Q: What does r²SCAN give for Mo3Ru3P2 in Pm (at 2 GPa)?
A: The density of states within about 0.2 eV of the Fermi level is 0.667 states/eV per atom.

Task: estimate the rev-vdW-DF2 result for MoVP₂I₂ in P-6m2.
Answer: density of states within about 0.2 eV of the Fermi level 0.898 states/eV per atom, spin polarisation near the Fermi level 56.66 % and largest spin moment on one atom 1.486 μB

Q: What does r²SCAN give for AgCu₃Ni₂Sn₂ in Amm2 ((010)-plane biaxial strain: +3%, cell clamped out of plane)?
A: The density of states within about 0.2 eV of the Fermi level is 0.466 states/eV per atom.

Q: What does r²SCAN give for TaMoCSi in R3m (+0.8% biaxial strain parallel to (0001))?
A: The density of states within about 0.2 eV of the Fermi level is 0.774 states/eV per atom, the mean Fermi velocity is 3.825 10⁵ m/s, the energy relative to the unstrained cell is 0.888 meV/atom and the mean in-plane stress, positive in tension is 1.380 GPa.

Q: What does PBE+D3(BJ) give for TaNF in P3m1?
A: The density of states within about 0.2 eV of the Fermi level is 0.831 states/eV per atom and the mean Fermi velocity is 2.227 10⁵ m/s.

Q: What does RPBE give for CuBiF₄ in Cmmm (at p = 12 GPa) (remark: doubtful)?
A: The density of states within about 0.2 eV of the Fermi level is 0.459 states/eV per atom.

Task: estimate the GGA-PBE result for rock salt indium(II) telluride (at p = 4 GPa).
Answer: density of states within about 0.2 eV of the Fermi level 0.412 states/eV per atom

Q: What does WC give for MnFeAlAs in P2₁ (+2% [100] uniaxial strain, lateral dimensions fixed)?
A: The density of states within about 0.2 eV of the Fermi level is 0.601 states/eV per atom, the spin polarisation near the Fermi level is -55.94 % and the largest spin moment on one atom is 2.075 μB.

Task: estimate the MS2 result for L10 AuCu in P4/mmm.
Answer: density of states within about 0.2 eV of the Fermi level 0.306 states/eV per atom

Q: What does GGA-PBE give for BaSrPtO₄ in I4mm (remark: doubtful)?
A: The density of states within about 0.2 eV of the Fermi level is 0.182 states/eV per atom.

Q: What does revTPSS give for ScTi3N4 in Pm-3m (+2% biaxial strain in the (001) plane)?
A: The density of states within about 0.2 eV of the Fermi level is 0.395 states/eV per atom.

Q: What does PBE+U give for manganese monoselenide in Fm-3m (in the MnS lattice)?
A: The density of states within about 0.2 eV of the Fermi level is 0.246 states/eV per atom, the mean Fermi velocity is 5.926 10⁵ m/s, the spin polarisation near the Fermi level is 34.72 % and the largest spin moment on one atom is 4.328 μB.

Q: What does GGA-PBE give for A-type Pr2O3 in P-3m1 (-2% biaxial strain in the (10-10) plane)?
A: The density of states within about 0.2 eV of the Fermi level is 1.784 states/eV per atom, the spin polarisation near the Fermi level is 100 %, the largest spin moment on one atom is 1.875 μB, the energy relative to the unstrained cell is 5.842 meV/atom and the mean in-plane stress, positive in tension is -2.096 GPa.

Task: estimate the GGA-PBEsol result for α-WB in I41/amd (+1.6% biaxial strain in the (001) plane).
Answer: density of states within about 0.2 eV of the Fermi level 0.306 states/eV per atom, energy relative to the unstrained cell 9.785 meV/atom and mean in-plane stress, positive in tension 9.674 GPa

Task: estimate the GGA-PBEsol result for a two-dimensional crystal of TiSnTaS₆.
Answer: density of states within about 0.2 eV of the Fermi level 0.194 states/eV per atom

Q: What does r²SCAN give for Ca2SnPI3 in P4/mmm (remark: doubtful: the k-mesh, or the interpolation on it, may be too coarse)?
A: The density of states within about 0.2 eV of the Fermi level is 0.039 states/eV per atom.

Task: estimate the GGA-PBE result for Au4PbGeP4 in Amm2.
Answer: density of states within about 0.2 eV of the Fermi level 0.334 states/eV per atom

Task: estimate the GGA-PBEsol result for HfTiSi in F-43m.
Answer: density of states within about 0.2 eV of the Fermi level 2.356 states/eV per atom and mean Fermi velocity 1.680 10⁵ m/s

Q: What does DFT-LDA give for a two-dimensional crystal of YZrCl₂ (in-plane εxx = εyy = +2.4%)?
A: The density of states within about 0.2 eV of the Fermi level is 0.952 states/eV per atom.

Q: What does DFT-LDA give for infinite-layer CaCuO₂ (+1.2% biaxial strain parallel to (001))?
A: The density of states within about 0.2 eV of the Fermi level is 0.180 states/eV per atom, the mean Fermi velocity is 6.550 10⁵ m/s, the energy relative to the unstrained cell is 4.598 meV/atom and the mean in-plane stress, positive in tension is 6.018 GPa.

Q: What does GGA-PBE give for Ni3AgCu2In2 in Pmm2?
A: The density of states within about 0.2 eV of the Fermi level is 0.600 states/eV per atom.

Task: estimate the GGA-PBE result for indium monophosphide in I4/mcm.
Answer: density of states within about 0.2 eV of the Fermi level 0.487 states/eV per atom

Task: estimate the GGA-PBEsol result for Sn2CGe in Pm (at 6 GPa) (remark: doubtful).
Answer: density of states within about 0.2 eV of the Fermi level 0.377 states/eV per atom

Task: estimate the r2SCAN+rVV10 result for CrSi2 in Fm-3m.
Answer: density of states within about 0.2 eV of the Fermi level 0.383 states/eV per atom, mean Fermi velocity 7.443 10⁵ m/s, spin polarisation near the Fermi level 0.06 %, largest spin moment on one atom 3.046 μB and energy relative to the P6422 structure 420.2 meV/atom

Task: estimate the WC result for CsCl-type cobalt monosilicide.
Answer: density of states within about 0.2 eV of the Fermi level 0.857 states/eV per atom, mean Fermi velocity 2.511 10⁵ m/s, spin polarisation near the Fermi level -56.56 % and largest spin moment on one atom 0.576 μB

Q: What does GGA-PBE give for Ta₂Nb₂VN₅ in Imm2?
A: The density of states within about 0.2 eV of the Fermi level is 0.426 states/eV per atom.

Task: estimate the revPBE result for B2 CuPd ((001)-plane biaxial strain: +2%, cell clamped out of plane) (remark: doubtful).
Answer: density of states within about 0.2 eV of the Fermi level 0.686 states/eV per atom and mean in-plane stress, positive in tension 5.355 GPa

Task: estimate the GGA-PBE result for a two-dimensional crystal of GeBiGaTe₄.
Answer: density of states within about 0.2 eV of the Fermi level 0.340 states/eV per atom

Task: estimate the LAK result for Ag₆InSn in P4/mmm.
Answer: density of states within about 0.2 eV of the Fermi level 0.285 states/eV per atom

Q: What does GGA-PBEsol give for tantalum monophosphide in P-6m2 (-1.5% biaxial strain parallel to (11-20))?
A: The density of states within about 0.2 eV of the Fermi level is 0.152 states/eV per atom, the mean Fermi velocity is 4.352 10⁵ m/s, the energy relative to the unstrained cell is 9.617 meV/atom and the mean in-plane stress, positive in tension is -6.340 GPa.

Q: What does r²SCAN give for Fe2PtNi in Pmmm (+2.4% uniaxial strain along [010])?
A: The density of states within about 0.2 eV of the Fermi level is 0.546 states/eV per atom, the mean Fermi velocity is 5.078 10⁵ m/s, the spin polarisation near the Fermi level is -50.52 % and the largest spin moment on one atom is 3.015 μB.

Task: estimate the GGA-PBEsol result for PbCdSe₂ in P4/mmm (at p = 1.5 GPa).
Answer: density of states within about 0.2 eV of the Fermi level 0.175 states/eV per atom and mean Fermi velocity 6.723 10⁵ m/s